{"compound": "AlIn5P4As2", "space_group": "#156", "system": "neutral aluminum-on-indium antisite defect (AlIn) (site 4 of 5), 36-atom supercell, referenced to the pure elements", "method": "PBEsol", "remark": "doubtful", "ΔE_f [eV]": -0.66}